Calculated properties

| Crystal | Symmetry | Case | Method | Result |
|---|---|---|---|---|
| BiInSe2 | R3m | holes | HSE06+SOC | peak τ-scaled power factor σS²/τ at 300 K under the constraint abs(S) ≥ 100 μV K⁻¹ 16 ×10¹⁰ W/(m K² s) |
| ScAlCO | R-3m, #166 | - | HSE06+SOC | a-axis electrical conductivity per relaxation time σ/τ of the undoped material at 600 K 0.00023 ×10¹⁸ per Ω m s; a-axis electrical conductivity per relaxation time σ/τ of the undoped material at 900 K 0.018 ×10¹⁸ per Ω m s; ratio of c-axis electrical conductivity to relaxation time at 600 K without doping 1.3e-05 ×10¹⁸ per Ω m s; ratio of c-axis electrical conductivity to relaxation time at 900 K without doping 0.00074 ×10¹⁸ per Ω m s |